Calculated properties

## BaZnSi [P63/mmc]
DFT (r2SCAN) results
remark: metallic, and in good metals electrons carry most of the heat
electronic heat conductivity λ_e at 300 K by the Wiedemann–Franz–Lorenz law: 12 W m-1 K-1
Pugh ratio (K/G): 1.39
longitudinal sound velocity: 4.47 km/s
shear wave velocity: 2.71 km/s
v_m: 2.99 km/s
Debye temperature T_D: 297 K
minimum phonon thermal conductivity: 0.61 W m-1 K-1